{"compound": "HZO (HfZrO4)", "space_group": "Pc", "system": "substitutional F impurity at the O site neighboring a substitutional N impurity at the O site, polar orthorhombic phase, Hf and Zr in alternate (001) planes, charge -1, spin 1/2, on the O site with 1 Hf and 2 Zr at a mean 2.11 Å and the O site with 2 Hf and 2 Zr at a mean 2.19 Å, about C1 symmetry, nucleus: Zr with 6 O at 2.11 to 2.41 Å and 1 F at 2.17 Å, with the most spin", "method": "DD-PBE0 on HSE06 geometries", "remark": "not checked against measurements", "quadrupole interaction constant eQV_zz/h for zirconium-91 [MHz]": 22.6}
{"compound": "monoclinic ZrO2", "space_group": "P21/c", "system": "C on O's site next to Nb on Zr's site, charge 0, spin 1/2, on the O site with 4 Zr at a mean 2.21 Å, about C1 symmetry, nucleus: Zr with 6 O at 2.04 to 2.32 Å and 1 C at 2.27 Å, 2.27 Å from the atom with the most spin", "method": "r2SCAN on HSE06 geometries", "remark": "not checked against measurements; this charge is never the stable one", "quadrupole interaction constant eQV_zz/h for zirconium-91 [MHz]": -26.6}